Formula  System  Method  Remark  Result
Al-for-Si substitution in the Ru(0001)/a-SiO₂/Ru(0001) stack (excess O: 1.1 nm⁻²)  distance to the outermost electrode plane 8.4 Å, interface 1, in am-SiO₂, coordination 4 O, sheet density 10.5×10¹³ cm⁻²  DFT-HSE06  one site in one model; includes a false magnetism of the electrode  defect charge state with EF aligned to the electrode Fermi level -1 e; number of electrons transferred from the defect to the electrode (Bader) -0.57; nearest-neighbor distance of the Al atom, to O 1.73 angstrom; Bader charge of the Al atom 2.59 e
gas-phase electron-impact ion-pair formation As₂H₄ + e⁻ → AsH₂⁺ + AsH₂⁻ + e⁻  parent molecule: diarsane  B2GP-PLYP-D3(BJ)//ωB97X-D3(BJ)  not checked against measurements  thermodynamic threshold (T = 0 K) 10.24 eV
gas-phase dissociative electron attachment e⁻ + IrCp(PF3) → Ir(PF3)⁻ + Cp  -  r2SCAN-D4//ωB97X-D3(BJ)  not checked against measurements; a ground state's spin is unsure  thermodynamic threshold (T = 0 K) 2.05 eV
wet-etch step in which HCl in water breaks the Ga-As bond of the GaAs cluster model GaCl₂(H₂O)-AsH₂  route starting with metal binding of the new group, in 1 M pre-associated etchant with 3 extra explicit solvent waters  PBE0-D3(BJ)/SMD//B3LYP-D4  this method missed its lab check; the metal has fewer neighbors than in many solids, so may react far more easily than its film; the metal may hold too few waters; ωB97M-V's barriers on metals are below measured ones  Gibbs free energy barrier at 25 °C (largest rise from the reactants or any preceding minimum) 44.0 kJ mol⁻¹; log10 k (Eyring, per bond, k in s⁻¹, 25 °C, 1 M preassociated etchant) 5.1
gas-phase ion-pair dissociation e⁻ + MoF₄Cl → MoF₃Cl⁺ + F⁻ + e⁻  -  B2GP-PLYP-D3(BJ)//ωB97X-D3(BJ)  not checked against measurements  thermodynamic threshold (T = 0 K) 9.77 eV
clean Si(100)-p(2×2) surface with asymmetric dimers  Cl atom (bonded to Si of the surface; one of 2 alike) of reacted ZrCl4 (split into Cl2Zr (on Si) and 2 × Cl (on Si)), θ = 0.85 nm⁻²  r2SCAN ΔSCF on r2SCAN+rVV10 geometries  not checked against measurements; other products may be lower  Cl 2p3/2 CLS vs. Zr-bonded Cl in gas-phase ZrCl₄ -2.09 eV; initial-state contribution to the chlorine 2p3/2 chemical shift from chlorine bonded to zirconium in ZrCl₄ vapour -0.36 eV; final-state term of ΔBE(Cl 2p3/2) vs. gas-phase ZrCl₄ (reference Cl bonded to Zr) -1.73 eV
the reaction CHC* + O* → C2* + OH* on Ir(111)  -  harmonic transition-state theory on RPBE//rev-vdW-DF2  -  log10 of the forward rate coefficient in s⁻¹ per surface site at 200 °C, for unit coverages of the reactants -3.1; log10 of the forward rate coefficient in s⁻¹ per surface site at 300 °C, for unit coverages of the reactants -0.2; log10 of the forward rate coefficient in s⁻¹ per surface site at 400 °C, for unit coverages of the reactants 1.8; log10 of the reverse rate coefficient in s⁻¹ per surface site at 300 °C, for unit coverages of the reacting species 8.0
non-crystalline HfF₄  reaction Hf* + 4 F* + TMEDA(g) → Hf vacancy + HfF4(TMEDA)(g) (TMEDA = tetramethylethylenediamine) at a top Hf atom (originally bonded to 6 F), lateral cell area of 1.39 nm²  RPBE//r2SCAN+rVV10  not checked against measurements; one site of one small amorphous model  energy of the overall reaction per atom removed -0.28 eV
2H-MoSe₂ (space group P63/mmc) with V replacing 2% of the Mo atoms (3.2×10²⁰ cm⁻³)  neutral dopants periodically arranged in the layered bulk, cell fixed to the undoped r2SCAN+rVV10 one, spin-orbit interaction omitted  TASK on r2SCAN+rVV10 geometries  not checked against measurements  doped-to-undoped band velocity ratio at the Fermi surface, corrected for supercell band folding 0.95; retained spectral weight (unfolded band, Fermi surface) 73 %; V contribution to the band at the Fermi level 9.6 %; projected weight of the undoped band on the atom to be replaced, at the Fermi surface 1.4 %
sinoite (Si₂N₂O)  Al_Si-V_N pair, defect charge -1, electron spin 1/2, point symmetry ~C1  DFT-HSE06  -  spin population summed over all Al atoms 0.10 electrons; spin population summed over all N atoms 0.18 electrons; spin population summed over all O atoms 0.07 electrons; spin population summed over all Si atoms 0.65 electrons
(100) facet of δ-ZnCl₂  reaction Zn(Me2amd)* + Cl* → Zn vacancy + ZnCl(Me2amd)(g) (Me2amd = N,N'-dimethylacetamidinate) at a top Zn atom (originally bonded to 4 Cl), lateral cell area of 1.82 nm²  rev-vdW-DF2//r2SCAN+rVV10  not checked against measurements  desorption energy (E_des) of the etch product 2.45 eV
stack of Al-doped HfO2/SiO2 on Si(001)  interface 3, the second interface of SiO2 with HfO2  TASK  one small model of the interface; the same calculation in HSE06 missed its lab check  valence band maximum of amorphous SiO₂ relative to that of amorphous HfO₂ -0.48 eV; conduction band offset, EC(a-HfO₂) − EC(a-SiO₂) -2.70 eV
the reaction SiH(CH3)3* → SiH(CH3)2* + CH3* on Ni(111)  -  harmonic transition-state theory on r2SCAN+rVV10//rev-vdW-DF2  the same calculation in rev-vdW-DF2 missed its lab check on barriers; it probably has a faster way to split  log10 k_fwd (s⁻¹) at 200 °C -0.6; log10 k_fwd (s⁻¹) at 300 °C 1.4; log10 k_fwd (s⁻¹) at 400 °C 2.9; log10 of the reverse rate coefficient in s⁻¹ per surface site at 300 °C, for unit coverages of the reacting species -8.4; log10 of the reactive sticking coefficient at 300 °C -9.6
bare TiN(100)  reaction MoO2Cl2 → MoO2Cl2* (between the inhibitors) at a full inhibitor layer of aniline (bound by aniline → C6H6N* + ½ H2; 4.5 per nm²), 1.78 nm² cell  r2SCAN+rVV10  not checked against measurements; the top may be a constrained point on the way into the layer  saddle-point energy relative to the isolated reactants 0.69 eV
CH₂-bridged OSG (SiCOH) with CH₂ at 25% of the bridging sites (modeled as Si₃₂C₁₆O₄₈H₃₂)  one Ar atom, at the bottleneck window of one cell, a ring made up of 11 Si, 3 C and 8 O, centered 0.89 Å from the nearest atom of the guest-free glass, shortest contact r(Ar···H) = 2.37 Å  r2SCAN+rVV10  not checked against measurements; the glass is a bond-switching model  ETS − E_gas for permeation (TS: highest point of the easiest path through the glass, gas: free-gas reference state) 1.12 eV; ETS − E_min for diffusion (TS: highest point of the easiest path through the glass, min: lowest-energy site) 1.35 eV; permeation-barrier zero-point correction ΔE_ZPE 0.02 eV
gas-phase dissociative ionization e⁻ + GaH3(NMe3) → GaH2(NMe3) + H⁺ + 2 e⁻  -  ωB97M-V//ωB97X-D3(BJ)  not checked against measurements  thermodynamic threshold (T = 0 K) 17.03 eV
gaseous TeEtF  name: ethylfluorotellurium  ωB97M-V without VV10//ωB97X-D3(BJ)  -  dipole moment 2.67 D
reaction Rh(hfac)* + O* → Rh* + CF3C(O)2CHC(CF3)O* on Rh(211)  hfac: hexafluoroacetylacetonate  r2SCAN+rVV10//rev-vdW-DF2  the same calculation in rev-vdW-DF2 missed its lab check; the slab's lower magnetic state isn't used  activation barrier with respect to the separately adsorbed reactants 1.59 eV
amorphous Si₃N₄ with 4.3×10¹⁴ cm⁻² NH₂ and 4.3×10¹⁴ cm⁻² NH  reaction N-H* + Ru(tmm)(CO)3 → N-Ru(CO)3(tmm·H)* (Ru(tmm)(CO)3 = tricarbonyl(trimethylenemethane)ruthenium) at a full inhibitor layer of butyltrihydroxysilane (bound by Si(nBu)(OH)3 + NH2* → SiC4H11O3* + NH3; 3.4 per nm²), surface cell area 1.16 nm², p = 10 Pa  transition-state theory on ωB97M-V//r2SCAN+rVV10  not checked against measurements; from a constrained structure, not a true saddle; its edge-sharing tetrahedra may be unusually reactive; one patch of a glass that a learned potential made; the slab has a lower form; with estimated vibrations  log10 of the rate constant from the adsorbed state in s⁻¹ at 250 °C -30.0
amorphous SiO₂ with one OH group per six Si atoms (Si₃₆O₇₅H₆ model)  one H2O molecule, deepest energy well in a single cell, centered 1.99 Å from the closest atom of the undisturbed matrix, with a closest contact of 1.74 Å between O and H  rev-vdW-DF2 on r2SCAN+rVV10 geometries  not checked against measurements; the glass is a bond-switching model  ΔE_sol (free gas → dissolved state, negative if exothermic) -0.64 eV
(O₂)_i in amorphous In–Ga–Zn–O (In:Ga:Zn = 10:1:1)  at a site beside a void where it rests at charge 0 as a triplet O2 molecule, with O bonded to In at 2.54 Å, and O bonded to Zn at 2.39 Å  DFT-r2SCAN  a learned potential made the glass; not checked against measurements, and a related check on crystals missed; one site in one model  (0/2−) level's depth below the conduction band minimum 0.23 eV; (0/−) level's depth below the conduction band minimum 0.49 eV; (−/2−) level's depth below the conduction band minimum -0.04 eV
a-Al₂O₃ slab with 7.2 surface OH per nm²  reaction O-[C3H9Si]* + MoOCl4 → O-MoCl4(O[C3H9Si])* at a full inhibitor layer of (dimethylamino)trimethylsilane (bound by SiMe3(NMe2) + H* → SiC3H9* + C2H7N; 2.7 per nm²), lateral cell area: 1.11 nm²  HSE06-D3(BJ)//r2SCAN+rVV10  not checked against measurements; one patch of a glass that a learned potential made; the slab has a lower form  reaction energy with the products still adsorbed, referenced to the separated reactants -1.06 eV
pair of neutral V and Os atoms in vacuum  Os → V (at rest), vs. E_lab, classical scattering on the repulsive part of V(r), lowest state found  scalar-relativistic r2SCAN  not checked against measurements  nuclear stopping cross section per target atom at a projectile energy of 473 eV 610 eV Å²; nuclear stopping cross section per target atom at a projectile energy of 1420 eV 1230 eV Å²; nuclear stopping cross section per target atom at a projectile energy of 4734 eV 2400 eV Å²; nuclear stopping cross section per target atom at a projectile energy of 14203 eV 3930 eV Å²
isolated slab with 2 metal-atom layers built from bulk P42/nmc HfO₂ in the (101) orientation  indexing cell: 3.6 × 3.6 × 5.2 Å, surface substitution: O → 2 F, count on each face: 4 per 45 Å² cell  r2SCAN+rVV10  not checked against measurements  energy of the uncleaved crystal above the bulk monoclinic phase (space group P21/c) 127.8 meV per cation